[r2SCAN with spin-orbit coupling] Cs2PoCl6 [No. 225]: VB-edge spin splitting Δv from r2SCAN = 0.000 meV, r2SCAN Rashba coefficient αR at the valence band maximum = 0.00 eV Å, r2SCAN spin splitting at the conduction band minimum = 0.000 meV, Rashba coupling strength αR at the bottom of the conduction band in r2SCAN = 0.00 eV Å, valley splitting Δv of the valence band edge at the r²SCAN level = 0.000 meV
[r2SCAN with spin-orbit coupling] Ca5Sb2Te3Cl10 [No. 166]: VB-edge spin splitting Δv from r2SCAN = 0.000 meV, r2SCAN Rashba coefficient αR at the valence band maximum = 0.00 eV Å, r2SCAN spin splitting at the conduction band minimum = 0.000 meV, Rashba coupling strength αR at the bottom of the conduction band in r2SCAN = 0.00 eV Å, valley splitting Δv of the valence band edge at the r²SCAN level = 0.000 meV
[r2SCAN with spin-orbit coupling] Au4PbBaS4 [No. 5]: VB-edge spin splitting Δv from r2SCAN = 16 meV, r2SCAN Rashba coefficient αR at the valence band maximum = 0.19 eV Å, r2SCAN share of the spin texture along one axis near the VBM = 67 %, overall weight of one spin axis in the VB-edge spin texture with the r2SCAN meta-GGA = 67 %, r2SCAN spin splitting at the conduction band minimum = 227 meV
[r2SCAN with spin-orbit coupling] Bi3SbI2Br2 [No. 8]: VB-edge spin splitting Δv from r2SCAN = 17 meV, r2SCAN Rashba coefficient αR at the valence band maximum = 0.77 eV Å, r2SCAN share of the spin texture along one axis near the VBM = 91 %, r2SCAN spin splitting at the conduction band minimum = 40 meV, Rashba coupling strength αR at the bottom of the conduction band in r2SCAN = 1.35 eV Å
[r2SCAN with spin-orbit coupling] SrCs4S3 [No. 36]: VB-edge spin splitting Δv from r2SCAN = 17 meV, r2SCAN spin splitting at the conduction band minimum = 0.000 meV, Rashba coupling strength αR at the bottom of the conduction band in r2SCAN = 0.01 eV Å, valley splitting Δv of the valence band edge at the r²SCAN level = 0.000 meV
[r2SCAN with spin-orbit coupling] Bi2CaIBr3 [No. 11]: VB-edge spin splitting Δv from r2SCAN = 0.000 meV, r2SCAN Rashba coefficient αR at the valence band maximum = 0.00 eV Å, r2SCAN spin splitting at the conduction band minimum = 0.000 meV, Rashba coupling strength αR at the bottom of the conduction band in r2SCAN = 0.00 eV Å, valley splitting Δv of the valence band edge at the r²SCAN level = 0.000 meV
[r2SCAN with spin-orbit coupling] Tl3SbS4 [No. 217]: VB-edge spin splitting Δv from r2SCAN = 0.000 meV, r2SCAN spin splitting at the conduction band minimum = 60 meV, Rashba coupling strength αR at the bottom of the conduction band in r2SCAN = 0.00 eV Å, valley splitting Δv of the valence band edge at the r²SCAN level = 0.000 meV
[r2SCAN with spin-orbit coupling] ZrI3 [R32]: VB-edge spin splitting Δv from r2SCAN = 8 meV, r2SCAN spin splitting at the conduction band minimum = 18 meV, valley splitting Δv of the valence band edge at the r²SCAN level = 0.000 meV
[r2SCAN with spin-orbit coupling] CuAgSe [No. 63]: VB-edge spin splitting Δv from r2SCAN = 0.000 meV, r2SCAN Rashba coefficient αR at the valence band maximum = 0.00 eV Å, r2SCAN spin splitting at the conduction band minimum = 0.000 meV, Rashba coupling strength αR at the bottom of the conduction band in r2SCAN = 0.00 eV Å, valley splitting Δv of the valence band edge at the r²SCAN level = 0.000 meV
[r2SCAN with spin-orbit coupling] Hg2TeS [No. 154]: VB-edge spin splitting Δv from r2SCAN = 2 meV, r2SCAN Rashba coefficient αR at the valence band maximum = 0.05 eV Å, r2SCAN share of the spin texture along one axis near the VBM = 96 %, overall weight of one spin axis in the VB-edge spin texture with the r2SCAN meta-GGA = 34 %, r2SCAN spin splitting at the conduction band minimum = 7 meV